Mg7Pt2Au2 in Imm2, No. 44 / GGA-PBEsol / formation energy: -0.6 eV per atom
MgHgTe2 in Pmn21, No. 31 / GGA-PBEsol / formation energy: -0.5 eV per atom
Mg3N2 in R-3c, No. 167 / DFT-LDA (remark: doubtful: it includes the strain energy of another functional's geometry) / formation energy: -1.1 eV per atom; vs experimental value: Mg3N2 (Ia-3): formation enthalpy = -460 kJ/mol, or -0.954 eV/atom (298 K)
Zr2Sn3S3Se7 in Cm / r2SCAN+D3(BJ) / formation energy: -0.9 eV per atom
Pb7S6Te in R-3m, No. 166 / BLYP / formation energy: -0.6 eV per atom
Ti4Mo2CoNi in I4/mmm, No. 139 / HSE06 hybrid DFT (remark: doubtful: it includes the strain energy of another functional's geometry) / formation energy: -0.2 eV per atom
Bi3SbSe2Te4 in Pm, No. 6 / BLYP+D3 (remark: doubtful: it includes the strain energy of another functional's geometry) / formation energy: -0.3 eV per atom
NbPdSi in P-62m, No. 189 / HSE06 hybrid DFT (remark: doubtful: it includes the strain energy of another functional's geometry) / formation energy: -0.7 eV per atom
Ca3PBr3 in Pm-3m, No. 221 / DFT-LDA / formation energy: -2.0 eV per atom
Ba2MgBi2 in Cmc21, No. 36 / mBEEF (remark: doubtful: it includes the strain energy of another functional's geometry) / formation energy: -0.9 eV per atom
La3Ga5SnO14 in P321 / SCAN (remark: doubtful: it includes the strain energy of another functional's geometry) / formation energy: -2.7 eV per atom
wurtzite BP / PET-MAD-S 1.6 (machine-learned potential) / formation energy: -0.5 eV per atom; vs experimental value: BP (cubic, F-43m): formation enthalpy = -27.6 kcal/mol (298 K)
Ta3Pt in Pm-3n / mBEEF / formation energy: -0.5 eV per atom
Pt3SnSeS7 in Cm / GGA-PBEsol (remark: doubtful: it includes the strain energy of another functional's geometry) / formation energy: -0.4 eV per atom
Sb4P2TeS3 in Cm / MS-B86bl (remark: doubtful: it includes the strain energy of another functional's geometry) / formation energy: 0.0 eV per atom
GaAl4B3P8 in Cm, No. 8 / r2SCAN+D3(BJ) (remark: doubtful: it includes the strain energy of another functional's geometry) / formation energy: -0.4 eV per atom
BaCaAg2As2 in P-3m1, No. 164 / PBEsol+D3(BJ) / formation energy: -0.8 eV per atom
Ba3Al2Sn2 in Immm, No. 71 / BEEF-vdW (remark: doubtful: it includes the strain energy of another functional's geometry) / formation energy: -0.5 eV per atom
YScCu2O4 in P-3m1, No. 164 / DFT-LDA (remark: doubtful: it includes the strain energy of another functional's geometry) / formation energy: -2.6 eV per atom
Sr4Mg3Al in P4/mmm, No. 123 / r2SCAN+rVV10 (remark: doubtful: it includes the strain energy of another functional's geometry) / formation energy: -0.1 eV per atom
Li3Au8 in C2/m, No. 12 / PET-OMAD-S (machine-learned potential) / formation energy: -0.3 eV per atom
Li3Ta2NbCo3Al3 in Imm2, No. 44 / HSE06 hybrid DFT / formation energy: -0.2 eV per atom
TaTe4 in P4/mcc, No. 124 / MACE-MPA-0 (machine-learned potential) / formation energy: -0.3 eV per atom
ZrTiTe6 in P-1, No. 2 / HSE06+D3(BJ) (remark: doubtful: it includes the strain energy of another functional's geometry) / formation energy: -0.7 eV per atom